Computed values

Compound & Space group & System & Theory & Mean distance from Li to its 6 nearest neighbours [Å] & Mean distance from Ag to its 6 nearest neighbours [Å] \\
\hline
monoclinic GaAgLiBa & No. 10 & periodic 1/1 multilayer & r2SCAN meta-GGA & 2.732 & 2.742 \\